First-principles data

We ran DFT-HSE06 on BaV$_2$F$_6$ (11$\bar{2}$0) in P$\bar{3}$1m, no. 162 (8.3 Å slab) (remark: not the ground state) and found that its surface energy γ is 0.63 J/m2.

When the Al$_{\mathrm{i}}^{0}$ defect in ordered In$_{0.5}$Al$_{0.5}$P$_{0.25}$As$_{0.75}$ in Amm2, no. 38 (periodic cell with 32 atoms) is calculated with DFT-HSE06, the calculated energy separation between the highest filled and lowest empty states is 0.000 eV.

We ran SG4 on the (110) surface of Zr5Zn in P4/mmm (8.9 Å film) and found that its E$_{vac}$ − E$_F$ is 3.91 eV.

We ran DFT (LDA) on the V$_{\mathrm{Ca}}^{0}$ defect in CaRuIrSi$_2$ in I$\bar{4}$m2, no. 119 (25 atoms per supercell, pure elements as reference) (remark: doubtful: it includes the strain energy of another functional's geometry) and found that its formation energy is 4.10 eV.

When RbMgAgTe$_2$ in I$\bar{4}$m2, no. 119 is calculated with DFT-HSE06, the volume per atom is 32.6 Å3/atom.

We ran DFT (LDA) on HgP$_2$ (001) in P4$_3$2$_1$2, no. 96 (9.8 Å slab) and found that its electron affinity (EA) is 3.51 eV.

When the W$_{\mathrm{Ta}}$ defect in Heusler TaCo$_2$Al (substitution level 1/8) is calculated with DFT-r2SCAN, the mean density of states in a window of roughly ±0.4 eV centred on E$_F$ is 0.188 states/eV per atom, the degree of spin polarisation around E$_F$ is 97.86 %, the total spin moment per cell is 17 μB and the largest single-site spin moment (m$_{max}$) is 1.226 μB.

We ran DFT (LDA) on Zr substituting for Ti in Ti3IrPdIn3 in P-6 (1 in 9) and found that its mean density of states in a window of roughly ±0.4 eV centred on E$_F$ is 0.704 states/eV per atom.

We ran DFT-HSE06 on KZnP (11$\bar{2}$0) in P6$_3$/mmc, no. 194 (8.1 Å slab) and found that its calculated E$_g$^dir is 2.070 eV.

We ran DFT-r2SCAN on La$_3$Co (001) in Pnma, no. 62 (9.7 Å slab) and found that its nearest-neighbor distance averaged over all atoms is 2.545 angstrom, its film thickness (nucleus to nucleus) is 9.103 angstrom and its shortest interatomic distance d$_{min}$ is 2.181 angstrom.

When Bi$_3$SbSe$_4$Cl$_4$ in Cm, no. 8 is calculated with MACE-MPA-0+D3(BJ) (machine-learned potential), the volume per atom is 29.6 Å3/atom.

We ran mBEEF on the V$_{\mathrm{Ca}}^{0}$ defect (8-fold site) in Ca$_4$Ag$_3$Ge in R$\bar{3}$m, no. 166 (periodic cell with 32 atoms) and found that its mean density of states in a window of roughly ±0.4 eV centred on E$_F$ is 0.418 states/eV per atom.

When the V$_{\mathrm{Al}}^{0}$ defect in ordered Ga$_{0.75}$Al$_{0.25}$P$_{0.5}$Sb$_{0.5}$ in Cmm2, no. 35 (32 atoms per supercell, pure elements as reference) is calculated with DFT-PBEsol, the formation energy is 2.36 eV.

We ran DFT-r2SCAN on the Te$_{\mathrm{Pt}}$ defect in delafossite PtCoO$_2$ (substitution level 1/7) and found that its ΔE$_{sub}$ is 0.72 eV.

When YGaN$_2$ in P3$_1$21, no. 152 is calculated with SOGGA, the average electron effective mass is 0.44 mₑ.

When SrP$_2$ (001) in P2$_1$/c, no. 14 (11.9 Å slab) is calculated with DFT-PBEsol, the nearest-neighbor distance averaged over all atoms is 2.454 angstrom, the film thickness (nucleus to nucleus) is 11.29 angstrom and the shortest interatomic distance d$_{min}$ is 2.115 angstrom.